formula & symmetry & theory & computed E_gap [eV] \\
\hline
FeON & I4/mmm & DFT-HSE06 & 1.44 \\